{"compound": "SiH2(NEt2)2 adsorbed on amorphous InGaZnO4 with 6.9 OH per nm²", "system": "molecular adsorbate, areal density 0.43 nm⁻²", "method": "RPBE-D3//r2SCAN+rVV10", "remark": "not checked against measurements; one small patch, and a learned potential made the glass; the surface is metastable, as it has a lower form; at best metastable, as a reacted form is lower in r2SCAN+rVV10; a bond of the surface opens", "adsorption energy, defined as E(adsorbate/surface) − E(surface) − E(free adsorbate) [eV]": -1.53}
{"compound": "CoCp(CO)2 adsorbed on bare Ti(0001)", "system": "molecular adsorbate, areal density 0.84 nm⁻²", "method": "r2SCAN+rVV10", "remark": "this method missed its lab check; partly dissociated, with a bond stretched by over 18%; may include a change of the slab's magnetic state; the slab's magnetism is unchecked; the slab's magnetism is probably much exaggerated", "adsorption energy, defined as E(adsorbate/surface) − E(surface) − E(free adsorbate) [eV]": -7.72}
{"compound": "PtCl2 adsorbed on Si-terminated PtSi(011) (axes b < a < c)", "method": "RPBE//rev-vdW-DF2", "remark": "the same calculation in rev-vdW-DF2 missed its lab check", "energy of adsorption (negative = exothermic) [eV]": -3.56, "formation energy relative to Pt(s), HCl(g) and H2(g) [eV]": -1.40}
{"compound": "atomic N adsorbed on α-cristobalite SiO2(101) with 4.9 F per nm²", "system": "coverage 0.61 per nm²", "method": "ωB97M-V//r2SCAN+rVV10", "remark": "not checked against measurements; at best metastable, as a reacted form is lower in r2SCAN+rVV10; a bond of the surface opens", "adsorption energy, defined as E(adsorbate/surface) − E(surface) − E(free adsorbate) [eV]": -0.13, "adsorption energy referenced to half a gas-phase N2 molecule [eV]": 4.88}
{"compound": "pyrrole adsorbed on bare β-Mo2N(001)", "system": "molecular adsorbate, areal density 0.69 nm⁻²", "method": "r2SCAN+rVV10", "remark": "this method missed its lab check; the surface is metastable, as it has a lower form", "adsorption energy, defined as E(adsorbate/surface) − E(surface) − E(free adsorbate) [eV]": -2.14}
{"compound": "N2H4 on Rh(211)", "method": "r2SCAN+rVV10//rev-vdW-DF2", "remark": "the same calculation in rev-vdW-DF2 missed its lab check; the slab's lower magnetic state isn't used", "energy of adsorption (negative = exothermic) [eV]": -1.97, "formation energy relative to NH3(g) and H2(g) [eV]": 0.08}
{"compound": "AlMe3 adsorbed on bare tetragonal SrTiO3(001), TiO2-ended", "system": "molecular adsorbate, areal density 0.83 nm⁻²", "method": "ωB97M-V//r2SCAN+rVV10", "remark": "not checked against measurements; the real surface's reconstruction is left out; counts from the monomer, though the vapour can be largely dimers; at best metastable, as a reacted form is lower in r2SCAN+rVV10", "adsorption energy, defined as E(adsorbate/surface) − E(surface) − E(free adsorbate) [eV]": -2.53}
{"compound": "CF2 adsorbed on fluorinated bixbyite Y2O3(111), with 3.1 bridging F per nm²", "system": "coverage 0.52 per nm², intact", "method": "RPBE-D3//r2SCAN+rVV10", "remark": "not checked against measurements; at best metastable, as a reacted form is lower in r2SCAN+rVV10", "adsorption energy, defined as E(adsorbate/surface) − E(surface) − E(free adsorbate) [eV]": -1.59}
{"compound": "SiH3Cl on hydroxylated α-Al2O3(0001) with 15.3 bridging OH per nm²", "system": "molecular adsorbate, areal density 0.73 nm⁻²", "method": "ωB97M-V//r2SCAN+rVV10", "remark": "not checked against measurements", "adsorption energy, defined as E(adsorbate/surface) − E(surface) − E(free adsorbate) [eV]": -0.49}
{"compound": "SiH(NMe2)3 adsorbed on Si0.5Ge0.5(100)-(2×1), with one H on each dimer atom", "system": "coverage 0.82 per nm², intact", "method": "r2SCAN+rVV10", "remark": "not checked against measurements; one random arrangement of the alloy", "adsorption energy, defined as E(adsorbate/surface) − E(surface) − E(free adsorbate) [eV]": -0.59}
{"compound": "Si2H6/hydroxylated anatase TiO2(001), terminal OH density 4.7 nm⁻²", "system": "molecular adsorbate, areal density 0.78 nm⁻²", "method": "r2SCAN+rVV10", "remark": "not checked against measurements; the real surface's reconstruction is left out; at best metastable, as a reacted form is lower in r2SCAN+rVV10", "adsorption energy, defined as E(adsorbate/surface) − E(surface) − E(free adsorbate) [eV]": -0.41}
{"compound": "O2 adsorbate on Ir(111) precovered with acetylacetonate (acac) at an areal density of 3.1 nm⁻²", "system": "1.61 nm² cell, acac: acetylacetonate", "method": "RPBE//rev-vdW-DF2", "remark": "the same calculation in rev-vdW-DF2 missed its lab check on clean surfaces; the layer rearranges into a lower form than its reference; an adsorbed state may be short-lived; the layer has a lower arrangement that the search missed; the search may have missed a lower arrangement of the layer", "energy of adsorption (negative = exothermic) [eV]": -0.30}
{"compound": "atomic H adsorbed on Si(111), with one OH on each top Si atom", "system": "coverage 0.87 per nm²", "method": "r2SCAN+rVV10", "remark": "not checked against measurements; an idealized termination; a bond of the surface opens", "adsorption energy, defined as E(adsorbate/surface) − E(surface) − E(free adsorbate) [eV]": -1.16, "adsorption energy referenced to half a gas-phase H2 molecule [eV]": 1.18}
{"compound": "EtOH adsorbed on Ge(100)-(2×1), with one OH and one H on each dimer, and every OH on the same side of the row", "system": "coverage 0.78 per nm², intact", "method": "ωB97M-V//r2SCAN+rVV10", "remark": "not checked against measurements", "adsorption energy, defined as E(adsorbate/surface) − E(surface) − E(free adsorbate) [eV]": -0.78}
{"compound": "H2O adsorbed on bare InP(110)", "system": "coverage 0.68 per nm², intact", "method": "HSE06-D3//r2SCAN+rVV10", "remark": "the same calculation in r2SCAN+rVV10 missed its lab check", "adsorption energy, defined as E(adsorbate/surface) − E(surface) − E(free adsorbate) [eV]": -0.92}
{"compound": "NO on Mo(110)", "method": "optB88-vdW//rev-vdW-DF2", "remark": "the same calculation in rev-vdW-DF2 missed its lab check", "energy of adsorption (negative = exothermic) [eV]": -3.80, "formation energy w.r.t. NH3(g) + H2O(g) + H2(g) [eV]": 0.30}
{"compound": "aniline adsorbed on amorphous HfO2 with 6.7 OH per nm²", "system": "molecular adsorbate, areal density 0.84 nm⁻²", "method": "rev-vdW-DF2//r2SCAN+rVV10", "remark": "not checked against measurements; one small patch, and a learned potential made the glass", "adsorption energy, defined as E(adsorbate/surface) − E(surface) − E(free adsorbate) [eV]": -1.15}
{"compound": "SiH2Cl2 on an otherwise clean W(110) surface", "system": "molecular adsorbate, areal density 0.88 nm⁻²", "method": "r2SCAN+rVV10", "remark": "this method missed its lab check; at best metastable, as a reacted form is lower in r2SCAN+rVV10", "adsorption energy, defined as E(adsorbate/surface) − E(surface) − E(free adsorbate) [eV]": -3.13}
{"compound": "otherwise bare AlN(10-10) slab with adsorbed ClSiMe3", "system": "molecular adsorbate, areal density 1.08 nm⁻²", "method": "r2SCAN+rVV10", "remark": "not checked against measurements; at best metastable, as a reacted form is lower in r2SCAN+rVV10", "adsorption energy, defined as E(adsorbate/surface) − E(surface) − E(free adsorbate) [eV]": -1.05}
{"compound": "SiH3F adsorbed at the Ru/Si-terminated (110) face of CsCl-type RuSi", "method": "optB88-vdW//rev-vdW-DF2", "remark": "the same calculation in rev-vdW-DF2 missed its lab check; some starts fell apart, so it may be short-lived", "energy of adsorption (negative = exothermic) [eV]": -1.48, "formation energy w.r.t. HF(g) + SiH4(g) + H2(g) [eV]": -2.64}
{"compound": "AlCl3 adsorbed on β-Si3N4(0001) with 6.0 F and 6.0 NH per nm²", "system": "coverage 0.67 per nm², intact", "method": "r2SCAN+rVV10", "remark": "not checked against measurements; counts from the monomer, though the vapour can be largely dimers", "adsorption energy, defined as E(adsorbate/surface) − E(surface) − E(free adsorbate) [eV]": -1.08}
{"compound": "AlH2F adsorbed on the Al-terminated (110) surface of γ-TiAl", "method": "rev-vdW-DF2", "remark": "this method missed its lab check; a bond is so stretched that an adsorbate may be little more than its pieces", "energy of adsorption (negative = exothermic) [eV]": -1.99, "formation energy relative to Al(s), HF(g) and H2(g) [eV]": -2.44}
{"compound": "NiI2 on the mixed nickel/silicon-terminated NiSi (111) surface", "method": "r2SCAN+rVV10//rev-vdW-DF2", "remark": "the same calculation in rev-vdW-DF2 missed its lab check; some starts fell apart, so it may be short-lived", "energy of adsorption (negative = exothermic) [eV]": -4.14, "formation energy relative to Ni(s), HI(g) and H2(g) [eV]": -3.55}
{"compound": "MoF6* on diamond(100)-2×1 with singly H-terminated dimer atoms", "system": "molecular adsorbate, areal density 0.99 nm⁻²", "method": "RPBE-D3//r2SCAN+rVV10", "remark": "not checked against measurements; the gap nearly closes, so it's sensitive to the cell and method", "adsorption energy, defined as E(adsorbate/surface) − E(surface) − E(free adsorbate) [eV]": -0.56}